Computed values

AgNpBr5 [C2/c] | r2SCAN+U | absolute local spin moment on Np including SOC 2.85 Bohr magnetons